First-principles data

In-Ga-O in the amorphous phase (In:Ga at. ratio 3:1), O atom (bonded to 3 In and 1 Ga; 3.44 Å from the defect) at interstitial H (charge -1; as a hydroxyl; nearest metals In at 2.4 Å, In at 2.6 Å, In at 2.8 Å, In at 2.8 Å and In at 3.5 Å) by r²SCAN (remark: such values missed their lab check; a learned potential made the glass; it may ionize in a larger cell; metals trap two of the electrons, and in HSE06 such forms are almost never as stable as charge +1; includes a lasting rearrangement of the glass) → C_Q (e²qQ/h) of ¹⁷O 3.16 MHz, electric-field-gradient (EFG) asymmetry η 0.21
In-Zn-O in the amorphous phase (In:Zn at. ratio 1:3), O atom (bonded to 1 In and 3 Zn; 3.11 Å from the defect) at an O vacancy holding one H (charge +1; as H on metal; the missing O was bonded to 4 Zn; nearest metals Zn at 1.9 Å, Zn at 2.0 Å, Zn at 2.1 Å, Zn at 2.7 Å and Zn at 3.4 Å) by r²SCAN (remark: such values missed their lab check; a learned potential made the glass) → C_Q (e²qQ/h) of ¹⁷O -3.15 MHz, electric-field-gradient (EFG) asymmetry η 0.43
Ga-Zn-O in the amorphous phase (Ga:Zn at. ratio 2:1), O atom (bonded to 3 Ga and 1 Zn; 3.41 Å from the defect) at an O vacancy holding one H (charge +1; as H on metal; the missing O was bonded to 2 Ga and 2 Zn; nearest metals Ga at 1.7 Å, Ga at 2.2 Å, Zn at 2.5 Å, Zn at 2.5 Å and Zn at 2.9 Å) by r²SCAN (remark: such values missed their lab check; a learned potential made the glass) → C_Q (e²qQ/h) of ¹⁷O -1.58 MHz, electric-field-gradient (EFG) asymmetry η 0.75
amorphous In2O3, O atom (bonded to 4 In; 3.98 Å from the defect) at interstitial H (charge +1; as a hydroxyl; nearest metals In at 2.5 Å, In at 2.6 Å, In at 2.6 Å, In at 3.0 Å and In at 3.4 Å) by HSE06 on r2SCAN geometries (remark: such values missed their lab check; a learned potential made the glass) → C_Q (e²qQ/h) of ¹⁷O 2.89 MHz
a-InGaZnO (In:Ga:Zn = 1:4:1), O atom (bonded to 1 In, 2 Ga and 1 Zn at 1.88 to 2.40 Å), no defects, quench #5 by HSE06 on r2SCAN geometries (remark: such values missed their lab check; a learned potential made the glass) → C_Q (e²qQ/h) of ¹⁷O -4.27 MHz
Ga-Zn-O in the amorphous phase (Ga:Zn at. ratio 1:2), O atom (of a hydroxyl; neighbours Ga at 1.91 Å (which has 4 O), Zn at 1.96 Å (3 O), Zn at 2.18 Å (5 O); H at 1.008 Å; 1.01 Å from the defect) at an O vacancy holding two H (charge +2; as one H on metal and a hydroxyl; the missing O was bonded to 1 Ga and 3 Zn; nearest metals Zn at 1.7 Å, Zn at 2.0 Å, Zn at 2.9 Å, Ga at 3.0 Å and Zn at 3.1 Å) by LAK on r2SCAN geometries (remark: such values missed their lab check; a learned potential made the glass; includes a lasting rearrangement of the glass) → C_Q (e²qQ/h) of ¹⁷O 4.45 MHz, electric-field-gradient (EFG) asymmetry η 0.79
a-InGaZnO (In:Ga:Zn = 1:3:2), O atom (bonded to 2 Ga and 1 Zn; 3.49 Å from the defect) at an O vacancy holding two H (charge +2; as one H on metal and a hydroxyl; the missing O was bonded to 2 Ga and 2 Zn; nearest metals Zn at 1.5 Å, Ga at 1.9 Å, Zn at 2.2 Å, Ga at 2.3 Å and Ga at 3.3 Å) by HSE06 on r2SCAN geometries (remark: such values missed their lab check; a learned potential made the glass) → C_Q (e²qQ/h) of ¹⁷O 5.82 MHz
In-Zn-O in the amorphous phase (In:Zn at. ratio 5:1), O atom (bonded to 3 In; 2.39 Å from the defect) at interstitial H (charge -1; as H on metal; nearest metals Zn at 1.7 Å, In at 1.9 Å, In at 2.3 Å, In at 3.1 Å and In at 3.4 Å) by HSE06 on r2SCAN geometries (remark: such values missed their lab check; a learned potential made the glass; usually not the lowest form at this charge) → C_Q (e²qQ/h) of ¹⁷O 4.18 MHz
low-density a-InGaZnO4 (ρ = 5.53 g/cm³), O atom (neighbours Ga at 1.81 Å (which has 4 O), Ga at 1.83 Å (4 O), In at 2.26 Å (3 O); 2.77 Å from the defect) at an O vacancy with one H 2.5 Å away (charge -1; as H on metal; the missing O was bonded to 4 In; the metals nearest to the vacant site are In at 1.9 Å, In at 2.0 Å, In at 2.5 Å, In at 2.7 Å and Ga at 3.6 Å) by LAK on r2SCAN geometries (remark: such values missed their lab check; a learned potential made the glass; metals trap two of the electrons, and in HSE06 such forms are almost never as stable as charge +1; includes a lasting rearrangement of the glass) → C_Q (e²qQ/h) of ¹⁷O 5.32 MHz, electric-field-gradient (EFG) asymmetry η 0.44
Ga-Zn-O in the amorphous phase (Ga:Zn at. ratio 1:1), O atom (bonded to 2 Ga and 2 Zn at 1.83 to 2.33 Å), no defects, quench #6 by HSE06 on r2SCAN geometries (remark: such values missed their lab check; a learned potential made the glass; the sign means little, as η is near 1) → C_Q (e²qQ/h) of ¹⁷O -3.11 MHz
a-InGaZnO (In:Ga:Zn = 1:2:1), O atom (bonded to 1 In and 2 Ga; 3.71 Å from the defect) at an O vacancy holding one H (charge -1; as H on metal; the missing O was bonded to 1 In, 1 Ga and 1 Zn; nearest metals In at 1.6 Å, Zn at 1.9 Å, Ga at 2.1 Å, Ga at 3.1 Å and Ga at 3.3 Å) by r²SCAN (remark: such values missed their lab check; a learned potential made the glass; it may ionize in a larger cell; metals trap two of the electrons, and in HSE06 such forms are almost never as stable as charge +1; includes a lasting rearrangement of the glass) → C_Q (e²qQ/h) of ¹⁷O -3.10 MHz, electric-field-gradient (EFG) asymmetry η 0.67
amorphous In-Zn oxide (In:Zn = 1:2), O atom (bonded to 3 In at 2.08 to 2.16 Å), defect-free, quenched sample 5 by HSE06 on r2SCAN geometries (remark: such values missed their lab check; a learned potential made the glass) → C_Q (e²qQ/h) of ¹⁷O 5.25 MHz
a-InGaZnO (In:Ga:Zn = 1:3:6), O atom (bonded to 1 Ga and 3 Zn at 1.82 to 2.04 Å), no defects, quench #6 by r²SCAN (remark: such values missed their lab check; a learned potential made the glass) → C_Q (e²qQ/h) of ¹⁷O -3.09 MHz, electric-field-gradient (EFG) asymmetry η 0.55
In-Ga-O in the amorphous phase (In:Ga at. ratio 2:1), O atom (bonded to 3 In and 1 Ga; 3.78 Å from the defect) at an O vacancy holding one H (charge +1; as H on metal; the missing O was bonded to 4 In; nearest metals In at 2.0 Å, In at 2.2 Å, In at 2.3 Å, In at 2.6 Å and In at 3.6 Å) by LAK on r2SCAN geometries (remark: such values missed their lab check; a learned potential made the glass) → C_Q (e²qQ/h) of ¹⁷O -1.81 MHz
a-InGaZnO (In:Ga:Zn = 2:3:1), O atom (bonded to 1 In and 2 Ga; 2.74 Å from the defect) (the higher in coupling of 2 such) at interstitial H (charge -1; as H on metal; nearest metals In at 1.9 Å, In at 2.0 Å, Ga at 3.0 Å, Ga at 3.2 Å and In at 3.4 Å) by LAK on r2SCAN geometries (remark: such values missed their lab check; a learned potential made the glass; the structure isn't a minimum in HSE06; usually not the lowest form at this charge) → C_Q (e²qQ/h) of ¹⁷O 5.16 MHz
amorphous Ga-Zn oxide (Ga:Zn = 5:1), O atom (bonded to 3 Ga; 3.94 Å from the defect) at an O vacancy (charge +2; the missing O was bonded to 3 Ga; nearest metals Ga at 2.0 Å, Ga at 2.1 Å, Ga at 2.7 Å, Ga at 2.7 Å and Zn at 3.2 Å) by LAK on r2SCAN geometries (remark: such values missed their lab check; a learned potential made the glass) → C_Q (e²qQ/h) of ¹⁷O 5.21 MHz
In-Ga-O in the amorphous phase (In:Ga at. ratio 1:2), O atom (bonded to 2 In and 2 Ga; 3.11 Å from the defect) at an O vacancy holding two H (charge 0; as two H on metals; the missing O was bonded to 2 In and 1 Ga; nearest metals Ga at 1.9 Å, Ga at 2.7 Å, In at 2.9 Å, Ga at 3.2 Å and In at 3.3 Å) by r²SCAN (remark: such values missed their lab check; a learned potential made the glass) → C_Q (e²qQ/h) of ¹⁷O 3.23 MHz, electric-field-gradient (EFG) asymmetry η 0.36
amorphous In-Zn oxide (In:Zn = 2:1), O atom (bonded to 3 In and 1 Zn at 1.92 to 2.26 Å), defect-free, quenched sample 5 by HSE06 on r2SCAN geometries (remark: such values missed their lab check; a learned potential made the glass) → C_Q (e²qQ/h) of ¹⁷O -1.81 MHz
In-Ga-O in the amorphous phase (In:Ga at. ratio 1:5), O atom (bonded to 3 Ga; 3.69 Å from the defect) at interstitial H (charge -1; as a hydroxyl; nearest metals Ga at 2.5 Å, Ga at 2.5 Å, Ga at 2.6 Å, Ga at 2.6 Å and Ga at 3.0 Å) by LAK on r2SCAN geometries (remark: such values missed their lab check; a learned potential made the glass; metals trap two of the electrons, and in HSE06 such forms are almost never as stable as charge +1) → C_Q (e²qQ/h) of ¹⁷O 5.66 MHz
Ga-Zn-O in the amorphous phase (Ga:Zn at. ratio 1:5), O atom (bonded to 1 Ga and 2 Zn; to 1 Ga and 3 Zn without the defect; 2.78 Å from the defect) at interstitial H (charge -1; as H on metal; nearest metals Zn at 1.6 Å, Ga at 1.7 Å, Ga at 3.1 Å, Zn at 3.2 Å and Zn at 3.4 Å) by LAK on r2SCAN geometries (remark: such values missed their lab check; a learned potential made the glass; usually not the lowest form at this charge) → C_Q (e²qQ/h) of ¹⁷O 3.99 MHz
amorphous In-Ga oxide (In:Ga = 1:1), O atom (bonded to 2 In and 1 Ga; 3.81 Å from the defect) at interstitial H (charge -1; as H on metal; nearest metals In at 1.8 Å, In at 2.1 Å, In at 3.1 Å, Ga at 3.3 Å and Ga at 3.3 Å) by HSE06 on r2SCAN geometries (remark: such values missed their lab check; a learned potential made the glass; usually not the lowest form at this charge; includes a lasting rearrangement of the glass) → C_Q (e²qQ/h) of ¹⁷O 5.68 MHz
amorphous In-Ga-Zn oxide (In:Ga:Zn = 3:2:1), O atom (neighbours Ga at 1.78 Å (which has 4 O), In at 2.12 Å (5 O), In at 2.12 Å (6 O); 2.34 Å from the defect) at interstitial H (charge -1; as H on metal; nearest metals Ga at 1.6 Å, In at 2.3 Å, Zn at 2.7 Å, In at 2.8 Å and In at 3.3 Å) by LAK on r2SCAN geometries (remark: such values missed their lab check; a learned potential made the glass; usually not the lowest form at this charge) → C_Q (e²qQ/h) of ¹⁷O 5.06 MHz, electric-field-gradient (EFG) asymmetry η 0.45
a-InGaZnO (In:Ga:Zn = 10:1:1), O atom (bonded to 3 In; 2.57 Å from the defect) at an O vacancy holding two H (charge 0; as two H on metals; the missing O was bonded to 3 In and 1 Ga; nearest metals Ga at 1.8 Å, In at 2.3 Å, In at 2.4 Å, In at 2.5 Å and In at 3.6 Å) by r²SCAN (remark: such values missed their lab check; a learned potential made the glass; includes a lasting rearrangement of the glass) → C_Q (e²qQ/h) of ¹⁷O 4.71 MHz, electric-field-gradient (EFG) asymmetry η 0.34
amorphous In-Ga-Zn oxide (In:Ga:Zn = 3:1:2), O atom (bonded to 3 In and 1 Zn; 3.39 Å from the defect) at an O vacancy with one H 3.3 Å away (charge -1; as H on metal; the missing O was bonded to 3 In and 1 Zn; the metals nearest to the vacant site are In at 1.7 Å, In at 2.1 Å, In at 2.5 Å, In at 2.7 Å and Zn at 3.7 Å) by LAK on r2SCAN geometries (remark: such values missed their lab check; a learned potential made the glass; it may ionize in a larger cell; metals trap two of the electrons, and in HSE06 such forms are almost never as stable as charge +1) → C_Q (e²qQ/h) of ¹⁷O 2.47 MHz